LDA predicts that the Sn_{Ga} defect in Mg₈Ga (space group I4/mmm) (1 in 8) has a density of states within about 0.4 eV of the Fermi energy of 0.354 states/eV per atom.

HSE06+D3(BJ) gives TaNbMo₂S₈ (space group Pmm2) a density of states within about 0.4 eV of the Fermi energy of 0.254 states/eV per atom.

PBEsol predicts that the W_{Ti} defect in TiNbAlC (space group P-3m1) (1 in 8) has a density of states within about 0.4 eV of the Fermi energy of 0.358 states/eV per atom.

WC gives the neutral V_{Pt} defect in Pt₂Pd₅Al (space group Pbam) (32-atom cell) a density of states within about 0.4 eV of the Fermi energy of 1.040 states/eV per atom.

LDA+U gives the Ga_{B} defect in PdNi₂B (space group Cmcm) (1 in 6) a density of states within about 0.4 eV of the Fermi energy of 0.474 states/eV per atom.

r²SCAN+rVV10 predicts that L21 MnCo₂Ge has a density of states within about 0.4 eV of the Fermi energy of 0.372 states/eV per atom, a spin polarization near the Fermi level of 60.91 % and a maximum local spin moment of 3.222 μ_B. As measured, it has an ordered moment of 3.61 μB (for Mn, spin moment, neutron scattering).

GFN1-xTB (tight binding) gives the neutral Fᵢ defect in Si₅C (space group Cmc2₁) (60-atom cell) a density of states within about 0.4 eV of the Fermi energy of 0.152 states/eV per atom.

r²SCAN+rVV10 gives the Fe_{Ti} defect (site 4 of 7) in HfTi₇C₄N₄ (space group R3m) (4.76% Fe) a density of states within about 0.4 eV of the Fermi energy of 0.279 states/eV per atom, a spin polarization near the Fermi level of -3.93 %, a total spin magnetic moment of the cell of 4.401 μ_B and a maximum local spin moment of 3.404 μ_B.

r²SCAN+D3(BJ) gives the neutral V_{Mo} defect (site 2 of 3) in TaMo₃SSe₇ (space group P3m1) (36-atom cell) a density of states within about 0.4 eV of the Fermi energy of 0.420 states/eV per atom.

optB88-vdW predicts that Pt₇ZnSi₂ (space group I4/mmm) has a density of states within about 0.4 eV of the Fermi energy of 0.417 states/eV per atom.

PBEsol predicts that Zr₂TaSiC₄ (space group P3m1) has a density of states within about 0.4 eV of the Fermi energy of 0.316 states/eV per atom.

r2SCAN predicts that the neutral V_{S} defect (site 5 of 8) in Hf₂ZrNbS₈ (space group Pm) (24-atom cell) has a density of states within about 0.4 eV of the Fermi energy of 0.446 states/eV per atom.

PBEsol predicts that Ti₄Ta₂CoNi (space group P4/mmm) has a density of states within about 0.4 eV of the Fermi energy of 0.994 states/eV per atom and a ΔE_mix vs. P4/mmm Ti₂TaNi and P4/mmm Ti₂TaCo of -1.766 meV/atom.

HSE06 predicts that the Fe_{Co} defect (site 4 of 4) in CoCu (space group P3m1) (25% Fe) (remark: doubtful: the run may have ended in a false, metastable or unconverged electronic or spin state) has a density of states within about 0.4 eV of the Fermi energy of 0.324 states/eV per atom, a spin polarization near the Fermi level of -34.34 %, a total spin magnetic moment of the cell of 8.537 μ_B and a maximum local spin moment of 3.136 μ_B.

OFR2 predicts that the W_{Rh} defect in L12 TaRh₃ (1 in 24) has a density of states within about 0.4 eV of the Fermi energy of 0.609 states/eV per atom.

r2SCAN predicts that the Au_{Ni} defect in ScNiSn (space group F-43m) (1 in 8) has a density of states within about 0.4 eV of the Fermi energy of 0.806 states/eV per atom.

HSE06 gives the neutral V_{Ta} defect (14-fold site) in TiTa (space group P4/mmm) (32-atom cell) a density of states within about 0.4 eV of the Fermi energy of 1.077 states/eV per atom.

HISS gives SrInB₂O₆ (space group R-3) a density of states within about 0.4 eV of the Fermi energy of 0.366 states/eV per atom.

HSEsol gives La substituting for Sr (13-fold site) in BaSr3Zn2 (space group P4mm) (1 in 12) a density of states within about 0.4 eV of the Fermi energy of 0.745 states/eV per atom.

HSE06 predicts that ScAuGa (space group P-6m2) has a density of states within about 0.4 eV of the Fermi energy of 0.329 states/eV per atom.

PBEsol gives PtCoCu2Al4 (space group I4/mmm) a density of states within about 0.4 eV of the Fermi energy of 0.399 states/eV per atom and a ΔE_mix vs. Im-3m PtCu₃Al₄ and Im-3m PtCo₃Al₄ of -6.702 meV/atom.

r2SCAN gives Sr₃HfAl₂O₉ (space group P-3m1) a density of states within about 0.4 eV of the Fermi energy of 0.561 states/eV per atom.

r²SCAN+D3(BJ)-ATM predicts that Sr substituting for Nb in Nb2C (space group P-3m1) (1 in 18) has a density of states within about 0.4 eV of the Fermi energy of 0.496 states/eV per atom.

OFR2 predicts that the Mn_{Cu} defect (next to 4 Co and 8 Cu) in Co₃AgCu₃ (space group I4mm) (1 in 15) has a density of states within about 0.4 eV of the Fermi energy of 0.689 states/eV per atom, a spin polarization near the Fermi level of -56.56 %, a total spin magnetic moment of the cell of 29.28 μ_B and a maximum local spin moment of 3.492 μ_B.

LDA gives h-TiAl₂ a density of states within about 0.4 eV of the Fermi energy of 0.499 states/eV per atom.

r²SCAN+SOC predicts that La₂Rh₃Zn (space group P6₃/mmc) has a density of states within about 0.4 eV of the Fermi energy of 0.568 states/eV per atom.

r2SCAN gives the neutral V_{Ir} defect in SrCa₂Ir (space group Cmcm) (24-atom cell) a density of states within about 0.4 eV of the Fermi energy of 0.568 states/eV per atom.

BEEF-vdW predicts that Ca₃Ni₄Sn₄ (space group I-43m) has a density of states within about 0.4 eV of the Fermi energy of 0.630 states/eV per atom.

mBEEF predicts that Ba₃CaGa₃ (space group P6₃/mmc) has a density of states within about 0.4 eV of the Fermi energy of 0.577 states/eV per atom.

r²SCAN+SOC predicts that the neutral Cu_{Au} defect (next to 1 Cu, 1 Ni and 6 Sn) in Ni₂Au₃CuSn₆ (space group P-3m1) (36-atom cell) has a density of states within about 0.4 eV of the Fermi energy of 0.384 states/eV per atom.

TASK predicts that CaAg₂Si₂ (space group I4/mmm) has a density of states within about 0.4 eV of the Fermi energy of 0.258 states/eV per atom.

r2SCAN predicts that the neutral V_{Ge} defect in La₃In₄Ge (space group I4/mcm) (32-atom cell) has a density of states within about 0.4 eV of the Fermi energy of 0.586 states/eV per atom.